Calculated properties

Q: What does MS1 give for Ga₅BP₄Sb₂ (P3m1, no. 156)?
A: The calculated band gap is 0.00 eV.